DFT results

formula, space group, case, method, remark, binding energy of the solute–vacancy pair (positive values mean binding) [eV]
CuAl2, I4/mcm, "Rh migration by the vacancy mechanism, on Al's site, paired with a vacancy of Al", RPBE on r2SCAN geometries, not checked against measurements, 0.17